First-principles data

* orthorhombic TlV₂O₄ [Pnma]: PBE+U formation energy -2.1 eV/atom
* tetragonal Al₂ScLuO₆ [I4̄2m]: SevenNet-l3i5+D3(BJ) (machine-learned potential) volume 10 Å³/atom
* hexagonal ordered ZnS₀.₅Te₀.₅ [P6₃mc]: PBEsol+D3(BJ) (remark: without LO-TO splitting) highest zone-center phonon frequency 347 cm-1
* GeS, isolated sheet, +1.5% biaxial strain in its plane: MACE-MPA-0 (machine-learned potential) (remark: without LO-TO splitting) highest zone-center phonon frequency 306 cm-1
* LuBiAl2O6 [P4/mmm]: SevenNet-0 (machine-learned potential) formation energy -2.6 eV/atom
* CuPt-ordered InP₀.₅As₀.₅, +1% uniaxial strain along [0001], other dimensions held: GGA-PBE lowest optical phonon at the zone centre (negative if imaginary) 48.70 cm⁻¹
* α-W: GGA-PBE elastic constant C44 144.8 GPa; vs experiment: C44 160.7 GPa (single crystal, 298 K)
* hexagonal Ni₄FeNd [P6̄m2], -1.2% uniaxial strain along [0001]: MACE-MPA-0 (machine-learned potential) energy relative to the unstrained cell 1.261 meV/atom, uniaxial stress, positive in tension -2.321 GPa